First-principles data

Q: What does DFT (r2SCAN) give for Ge₂Ni₂Pd in Pm?
A: The product of resistivity and electron mean free path along the least favourable axis is 18.9 ×10⁻¹⁶ Ω m².